When MnMgF₄ in C2/c is calculated with PBEsol (remark: doubtful), the hole effective mass m_h* harmonically averaged over directions is 4.709 m_e.
We ran PBEsol on substitutional Cd on the Pd site (site 2 of 5) in Pd₁₄NbSc in P4/mmm (1-in-28 replacement) and found that its ΔE_sub is -1.11 eV.
When Al substituting for In in In3Se4 in P-43m (8.33% Al) is calculated with HSE06 (remark: doubtful), the density of states within about 0.4 eV of the Fermi energy is 0.283 states/eV per atom.
We ran r2SCAN on substitutional Zn on the In site in InZrSc in P6₃/mmc (1-in-12 replacement) (remark: doubtful: the cells may differ in a second way, such as a distortion that only some of them made, so their differences needn't come from the stated change) and found that its mean dopant–neighbour distance over the 11 closest atoms is 3.106 Å.
We ran r2SCAN on the (100) facet of TiK₂F₅ in Immm (4.0-Å-thick slab) and found that its computed band-gap energy is 1.08 eV.
We ran HSE06 on the (110) facet of Hf₃Ca₂O₈ in C2/m (5.5-Å-thick slab) and found that its computed minimum direct band gap is 5.058 eV.
We ran SCAN on Fe6SiGe2 in P-62m and found that its formation energy per atom is -0.18 eV per atom.
When the (100) facet of Ni₂MoSi₂ in P4/mbm (13.4-Å-thick slab) is calculated with HSE06 (remark: doubtful: it includes the strain energy of another functional's geometry), the surface energy γ is 2.59 J/m2.
We ran HSE06 on the (100) facet of CoTa₅ in C2/m (9.6-Å-thick slab) (remark: doubtful: it includes the strain energy of another functional's geometry) and found that its surface energy γ is 2.34 J/m2.
We ran HSE12s on a neutral Ti-on-Ge antisite in ZrTi2GeO8 in Cmm2 (48-atom cell) and found that its computed largest eigenvalue gap in the neighborhood of the Fermi level is 3.721 eV and its computed occupied-unoccupied gap is 3.721 eV.
When RhCoNi2Ag2 in P1 is calculated with PBEsol, the average distance from Ni to its 12 nearest neighbors is 2.614 Å.
We ran PBEsol on a neutral vacancy on the Ti sublattice (site 4 of 4) in ordered Hf₀.₅Ti₄.₅Ge₃ in P312 (32-atom supercell, referenced to the pure elements) and found that its defect formation energy is 2.49 eV.
When the (112̄0) facet of Li₄NaNBr₂ in R3̄m (7.6-Å-thick slab) is calculated with r2SCAN, the surface energy γ is 0.32 J/m2.
When the (100) facet of NiIrCaP₂ in I4̄m2 (5.9-Å-thick slab) is calculated with optB88-vdW, the surface energy γ is 1.32 J/m2.
When substitutional Ge on the S site in 1T-hafnium disulfide (5.56% Ge substitution) is calculated with DD-RSH-CAM (remark: doubtful), the net spin magnetisation per cell is 0.500 μ_B and the maximum site-projected spin moment is 0.143 μ_B.
We ran MS1 on substitutional Fe on the Ni site in Ni₂PtCo in P4/mmm (25% Fe substitution) (remark: doubtful: the cell isn't fully relaxed) and found that its density of states within about 0.4 eV of the Fermi energy is 0.558 states/eV per atom, its DOS spin polarization near E_F is -49.00 %, its net spin magnetisation per cell is 10.67 μ_B and its maximum site-projected spin moment is 3.193 μ_B.
When BaSr2PbO5 in P-42m is calculated with MACE-MPA-0 (machine-learned potential), the formation energy per atom is -2.22 eV per atom.
We ran HSE06 on the (100) surface of Co2AgCu in I4/mmm (3.6 Å film) (remark: doubtful) and found that its E_vac − E_F is 4.25 eV.
When V4W5 in I4/mmm is calculated with r2SCAN+SOC, the density of states within about 0.4 eV of the Fermi energy is 0.774 states/eV per atom.
We ran PET-OMAD-S (machine-learned potential) on the (101) facet of Zn₅AgPt₄ in P4/mmm (8.4-Å-thick slab) and found that its surface energy γ is 1.74 J/m2.
When substitutional As on the Si site (site 2 of 3) in GeSi₆ in I4₁/amd (1.67% As substitution) is calculated with r2SCAN, the lattice constant a is 3.872 Å, the c-axis lattice parameter is 38.26 Å, the mean dopant–neighbour distance over the 4 closest atoms is 2.431 Å and the relative change in volume per atom is -0.017 %.
We ran PET-MAD-S 1.6 (machine-learned potential) on ordered NaBr₀.₂I₀.₈ in I4/mmm and found that its elastic constant C44 is 10.14 GPa, its Poisson's ratio (Voigt–Reuss–Hill average) is 0.234, its polycrystalline longitudinal elastic wave velocity v_l is 3.076 km s⁻¹, its v_t (polycrystal) is 1.812 km s⁻¹ and its elastic Debye temperature θ_D is 188.5 K.
When MgYRh in P-62m is calculated with PBEsol, the density of states within about 0.2 eV of the Fermi energy is 0.552 states/eV per atom, the G_Hill is 33.36 GPa, the Young's modulus (Voigt–Reuss–Hill average) is 88.87 GPa, the elastic constant C11 is 126.0 GPa, the elastic constant C12 is 60.57 GPa and the elastic constant C13 is 76.98 GPa.
We ran r2SCAN+rVV10+SOC on a neutral vacancy on the Ti sublattice in Ti₂ZrHf₂S₁₀ in P3̄m1 (45-atom supercell, referenced to the pure elements) (remark: doubtful: it includes the strain energy of another functional's geometry) and found that its defect formation energy is 5.97 eV.